Calculations on SrZn2O3 (space group Cmmm) with HSE06 yield an electron effective mass m* of 0.35 m0.
Calculations on Sr2Mg3AsP7 (space group Cm) with AK13 yield an electron effective mass m* of 0.58 m0.
Calculations on MgBeZnSe3 (space group P3m1) with SCAN yield an electron effective mass m* of 0.18 m0.
With r2SCAN+D3(BJ)-ATM, we obtain for SrCa3Te3S (space group Amm2) (remark: doubtful) an electron effective mass m* of 0.36 m0.
With r2SCAN, we obtain for Na2HgSnS3Te (space group Cm) an electron effective mass m* of 0.19 m0.
Calculations on MgCd5HfO8 (space group Immm) with HLE16 yield an electron effective mass m* of 0.29 m0.
With AM05, we obtain for SrBaO4 (space group C2/m) an electron effective mass m* of 0.59 m0.
With PBEsol, we obtain for TlSnGaF6 (space group P3) an electron effective mass m* of 0.72 m0.
Calculations on Zn3AsBrCl2 (space group Pm) with r2SCAN yield an electron effective mass m* of 0.25 m0.
Calculations on LuScO2S (space group P4mm) with r2SCAN yield an electron effective mass m* of 0.81 m0.
With HSE06, we obtain for SrLiAuGeS2Se2 (space group P1) an electron effective mass m* of 0.41 m0.
Calculations on Fe4As3PTe4 (space group P1) with PBEsol yield an electron effective mass m* of 0.95 m0.
With r2SCAN, we obtain for Cu2ZnSiS2Se2 (space group Fmm2) an electron effective mass m* of 0.19 m0.
Calculations on KNaH4N2 (space group Pm) with r2SCAN+D4 yield an electron effective mass m* of 0.45 m0.
Calculations on MgCd5S4Te2 (space group P1) with LDA yield an electron effective mass m* of 0.09 m0.
With LAK, we obtain for KLiMgTe2 (space group P3m1) an electron effective mass m* of 0.24 m0.
Calculations on CsCa4As3 (space group P4/mmm) with r2SCAN yield an electron effective mass m* of 0.46 m0.
Calculations on MgCu2SiS2TeSe (space group P1) with PBEsol yield an electron effective mass m* of 0.18 m0.
With PBEsol, we obtain for Mg3CdS3Se (space group Cm) an electron effective mass m* of 0.21 m0.
With r2SCAN+D3(BJ), we obtain for Ba4O3 (space group P-43m) an electron effective mass m* of 0.32 m0.
With PBEsol, we obtain for KNaTa2O6 (space group Fm-3m) an electron effective mass m* of 0.39 m0.
Calculations on TaPtAl (space group F-43m) with MS2 yield an electron effective mass m* of 0.14 m0.
With r2SCAN, we obtain for NaLaO2 (space group R3m) an electron effective mass m* of 0.50 m0.
Calculations on ZnGaAlSO3 (space group P1) with HISS yield an electron effective mass m* of 0.33 m0.
Calculations on LiGaSTe (space group Cc) with r2SCAN (remark: doubtful) yield an electron effective mass m* of 0.53 m0.
Calculations on cesium pentafluoroaluminate (space group P4/mmm) with PBEsol yield an electron effective mass m* of 0.61 m0.
With BEEF-vdW, we obtain for HfZrRh2As2 (space group P-4m2) an electron effective mass m* of 0.28 m0.
With PBEsol+U, we obtain for Cu2NiZrO4 (space group P2/m) (remark: doubtful) an electron effective mass m* of 0.68 m0.
Calculations on Cs4TeSe (space group P4/mmm) with LDA (VWN) yield an electron effective mass m* of 0.31 m0.
Calculations on Ga4SiGeSe2 (space group I-4) with HISS (remark: doubtful) yield an electron effective mass m* of 0.10 m0.
Calculations on LiYTe2 (space group I4_1/amd) with PBEsol yield an electron effective mass m* of 0.31 m0.
Calculations on Ga5In3P8 (space group P3m1) with EV93 yield an electron effective mass m* of 0.21 m0.